Computed values

We ran r²SCAN+rVV10 on an unsupported (100) nanosheet comprising 7 cationic layers of antipolar Pbca-HfO2 (indices defined for lattice constants 10.0, 5.2, 5.0 Å, nothing adsorbed) (remark: not checked against measurements) and found that its effective coordination number in cation layer 7 (counted from the face with the higher vacuum level) is 4.9. When single hydrogen atom at an oxygen vacancy site in amorphous In-Ga-Zn oxide, cation ratio In:Ga:Zn = 2:1:1 (mean over sites, Fermi level at the conduction band minimum, against ½O2 and ½H2) is calculated with r2SCAN (remark: a learned potential made the glass; not checked against measurements), the formation energy (charge +1) is 3.04 eV. When the aqueous cleavage of the Si-O bond of Si(OH)2-O in the ring Si(OH)2O(SiH2O) (a cluster model of strained SiO2) by HF (3 further explicit waters, etchant at 1 mol/L, associative path) is calculated with LC-ωPBE-D3(BJ)/SMD//B3LYP-D4 (remark: this method missed its lab check), the Gibbs energy of the reactant complex relative to the separated reactants (25 °C) is 18.5 kJ/mol, the Gibbs energy of the first transition state relative to the separated reactants (Si-F forms, 25 °C) is 33.4 kJ/mol, the Gibbs energy of the intermediate relative to the separated reactants (adduct, 25 °C) is -15.8 kJ/mol and the Gibbs energy of the product complex relative to the separated reactants (25 °C) is -98.4 kJ/mol. When the reaction N-H* + HfCp(NMe2)3 → N-Hf(C5H5)(NMe2)2* + HNMe2 (HfCp(NMe2)3 = (cyclopentadienyl)tris(dimethylamido)hafnium) at a full inhibitor layer of CF3COOH (bound by CF3COOH + NH2* → C2O2F3* + NH3; 3.4 per nm²), less one molecule per cell, on a-Si3N4 slab terminated by NH2 (4.3 nm⁻²) and NH (4.3 nm⁻²) (1.16 nm² supercell) is calculated with r²SCAN+rVV10 (remark: not checked against measurements; its edge-sharing tetrahedra may be unusually reactive; one patch of a glass that a learned potential made; the slab has a lower form), the reaction energy (from the separated reactants to the adsorbed products) is 0.41 eV and the reaction energy (from the separated reactants to the separated products) is -0.08 eV. When an O atom (bonded to 1 In and 2 Zn; 3.81 Å from the defect) at interstitial H (charge -1; as a hydroxyl; nearest metals Zn at 2.3 Å, Zn at 2.5 Å, Zn at 2.6 Å, In at 2.7 Å and Zn at 3.0 Å) in amorphous In-Zn oxide (In:Zn = 1:3) is calculated with r2SCAN (remark: such values missed their lab check; a learned potential made the glass; it may ionize in a larger cell; metals trap two of the electrons, and in HSE06 such forms are almost never as stable as charge +1), the quadrupole coupling C_Q of ¹⁷O is 3.69 MHz and the field-gradient asymmetry η is 0.56. We ran optB88-vdW//rev-vdW-DF2 on the surface reaction Mo(CO)6(ads) + O(ads) → Mo(CO)5(ads) + CO2(ads) on Mo(110) bearing 4.6 preadsorbed O per nm² (surface cell area 1.75 nm²) (remark: the same calculation in rev-vdW-DF2 missed its lab check on clean surfaces' barriers; the barrier may be too high, as the path starts above the reactants' lowest state) and found that its activation barrier from the separately adsorbed reactants is 1.94 eV. We ran r2SCAN on an O atom (bonded to 2 In and 1 Zn; 3.17 Å from the defect) at an O vacancy holding two H (charge +2; as one H on metal and a hydroxyl; the missing O was bonded to 3 In; nearest metals In at 1.8 Å, In at 2.3 Å, In at 2.3 Å, In at 3.2 Å and In at 3.6 Å) in amorphous In-Ga-Zn-O (In:Ga:Zn = 10:1:1) (remark: such values missed their lab check; a learned potential made the glass) and found that its quadrupole coupling C_Q of ¹⁷O is 4.20 MHz and its field-gradient asymmetry η is 0.75. We ran rev-vdW-DF2 on AlH3Cl* + RhCl2* -> AlH2Cl* + RhHCl2* on Al/Rh-terminated RhAl (110) (remark: this method puts whole depositions too far uphill) and found that its reaction energy (each species adsorbed separately) is -0.16 eV. We ran r²SCAN+rVV10 on the etch step *Ru + *Cl → RuCl(g) (the Ru is an adatom, and takes Cl from the terrace) on Ru(0001) with a terrace Cl coverage of 1.0 nm⁻² (1.01 nm² surface cell) (remark: a structure isn't fully relaxed) and found that its zero-point correction to the activation barrier is -0.02 eV. We ran HSE06 on r²SCAN+rVV10 geometries on monolayer InSe on a polar monolayer of α-In2Se3 (1×1 on 1×1 cells, the polar layer strained to fit, the polar layer's dipole away from InSe, which lies on its sixfold side) (remark: not checked against measurements) and found that its calculated band gap is 1.1 eV. We ran optB88-vdW//rev-vdW-DF2 on the reaction Rh(acac)(CO)2* → Rh(CH3C(O)CHC(CH2)O)(CO)2* + H* on Rh(111) precovered with 3.8 NH per nm² (1.57 nm² cell, acac: acetylacetonate) (remark: the same calculation in rev-vdW-DF2 missed its lab check on clean surfaces' barriers) and found that its activation barrier from the adsorbed reactant is 0.51 eV, its energy of the transition state relative to the gas-phase reactant is -2.41 eV and its energy of the transition state less that on the clean surface, both relative to the gas is 0.44 eV. When B(OiPr)3 adsorbed on hydroxylated α-Al2O3(0001), with 15.3 bridging OH per nm² (molecular adsorbate, areal density 0.73 nm⁻²) is calculated with RPBE-D3//r²SCAN+rVV10 (remark: not checked against measurements), the adsorption energy (negative if bound) is -0.98 eV. When layered hexagonal AlN doped with 16.7 cat% Gd, held flat (Al40Gd8N48 SQS supercell, one configuration, coherent with wurtzite (0001) at +2% biaxial strain) is calculated with PBEsol (remark: not checked against measurements), the energy relative to the wurtzite film is 268.1 meV per formula unit. We ran PBE0-D3(BJ)//ωB97X-D3(BJ) on the dissociation of an isolated WO2S molecule into WO2 and S⁻ upon capture of a free electron (remark: not checked against measurements) and found that its thermochemical threshold energy at 0 K is 2.43 eV. We ran LDA on Ca-doped polar orthorhombic Hf0.5Zr0.5O2 (Pca2₁) with Ca on 6.25% of cation sites and charge-compensating vacancies on 3.12% of O sites ((111) film, 0% epitaxial strain, one Hf15Zr15Ca2O62 SQS supercell) (remark: not checked against measurements) and found that its mean static permittivity (at fixed strain) is 23.0, its static permittivity normal to the film (at fixed strain) is 23.5, its mean optical permittivity is 5.18, its static permittivity along the long axis a (at fixed strain) is 20.0, its static permittivity along b (at fixed strain) is 23.6 and its static permittivity along the polar axis c (at fixed strain) is 25.3. When gaseous CaBr2⁺ (doublet, cation of: calcium dibromide) is calculated with ωB97X-D3(BJ), the zero-point energy is 0.043 eV. When the reaction Cu(CH3N(CH3)CH2C(CH3)O)(dmap)* → Cu(dmap)* + CH3N(CH3)CH2C(CH3)O* on Al-terminated θ-CuAl2(001) (dmap: 1-dimethylamino-2-propoxide) is calculated with harmonic transition-state theory on RPBE//rev-vdW-DF2 (remark: a bond is so stretched that an adsorbate may be little more than its pieces; an earlier saddle may be higher), the log10 of the forward rate constant in s⁻¹ (200 °C) is 5.9, the log10 of the forward rate constant in s⁻¹ (300 °C) is 7.1 and the log10 of the forward rate constant in s⁻¹ (400 °C) is 7.9. When an In atom (neighbours O at 2.08, 2.09, 2.10, 2.12 and 2.22 Å; nearest metal Ga at 2.88 Å; 2.6 Å from the defect) at an O vacancy (charge +1; the missing O was bonded to 3 In and 1 Ga; nearest metals Ga at 1.8 Å, In at 2.3 Å, In at 2.6 Å, In at 2.7 Å and Ga at 3.6 Å) in amorphous In-Ga oxide (In:Ga = 1:1) is calculated with HSE06 on r²SCAN geometries (remark: not checked against measurements; a learned potential made the glass; this method's Ga and In couplings were 30 to 70% too small in two measured radicals; the isotropic part lacks core polarization; this form is never the stable one in HSE06), the isotropic ¹¹⁵In hyperfine coupling is 67.3 MHz, the principal ¹¹⁵In hyperfine value (smallest in size) is 63.9 MHz, the principal ¹¹⁵In hyperfine value (middle in size) is 64.9 MHz and the principal ¹¹⁵In hyperfine value (largest in size) is 73.1 MHz. When the gas-phase reaction Al(N(CH3)2)2(Me-amd) → Al(N(CH3)2)2 + Me-amd (Me-amd: N,N'-dimethylacetamidinate) is calculated with a collision-limit estimate on CCSD(T)//PBE0-D3(BJ) with Lindemann falloff (remark: not checked against measurements; the program warned about an electronic state), the log10 of an upper bound on the rate constant in s⁻¹ (300 °C, in 100 Pa of N2) is -25.9. When a two-atom system of uncharged H and Sb in free space (lowest state found, impact parameter b = 0, vs. Ecm) is calculated with scalar-relativistic CCSD(T) (remark: not checked against measurements), the distance of closest approach (at 1 eV) is 1.223 Å, the distance of closest approach (at 3 eV) is 1.144 Å, the distance of closest approach (at 10 eV) is 0.984 Å, the distance of closest approach (at 30 eV) is 0.777 Å, the distance of closest approach (at 100 eV) is 0.534 Å and the distance of closest approach (at 300 eV) is 0.3573 Å. We ran RPBE on rescaled rev-vdW-DF2 geometries on P in place of one Ni atom in the top plane of the Ni-terminated δ-Ni2Si(100) surface (axes b < a < c) (remark: the same calculation in rev-vdW-DF2 missed its lab check on pure metals; metastable, as the impurity lies lower away from the site) and found that its segregation energy (from the like site 4.4 Å deep, negative if this site is favored) is -2.31 eV. When solid Ga(C2H7N)H3 (SMILES of C2H7N: CNC) (molecular solid, space group: C2/c, formula units per primitive cell: 4) is calculated with PBE0-D4//rev-vdW-DF2 (remark: the same calculation in rev-vdW-DF2 missed its lab check on differences between like compounds), the static sublimation energy (no vibrations) is 78.6 kJ/mol, the sublimation enthalpy at 298 K is 74.0 kJ/mol and the D4 dispersion part of the static sublimation energy is 50.7 kJ/mol. When the reaction SiF2I2* → SiFI2* + F* on Ni/Si-terminated NiSi(111) is calculated with RPBE//rev-vdW-DF2 (remark: only an estimate, as no saddle converged), the energy of the transition state relative to the gas-phase reactant is 1.46 eV. We ran HSE06 band edges on the r²SCAN+rVV10 line-up on a short-circuited Pt(001)/PbTiO3(001)/Pt(001) capacitor with a tetragonal P4mm film (17 cation planes thick, ending in TiO2, fcc Pt strained to fit the film, abrupt single-domain model, with Zr in place of all the outermost cations at its top interface, polarized away from the top interface) (remark: this method missed its lab check) and found that its electron barrier (interface that the polarization points away from) is 0.98 eV, its electron barrier (interface that the polarization points toward) is 1.01 eV, its hole barrier (interface that the polarization points away from) is 1.96 eV and its hole barrier (interface that the polarization points toward) is 1.93 eV.